crystal & system & method & remark & binding energy (positive if bound) relative to 2 separate atoms of interstitial H 5.4 Å into the amorphous HfO2 (Fermi level at the VBM of amorphous In2O3) [eV] & binding energy (positive if bound) relative to 2 separate atoms of interstitial H 5.4 Å into the amorphous HfO2 (Fermi level at the CBM of amorphous In2O3) [eV] \\
\hline
an O vacancy with added 2 H near the interface of amorphous HfO2 on amorphous In2O3 & 2.0 Å into the amorphous HfO2 from interface 1 & DFT-HSE06 & one site in one model; a lower structure may be missing; the passivant doesn't stay bonded at the defect; not checked against measurements & 0.87 & 0.87 \\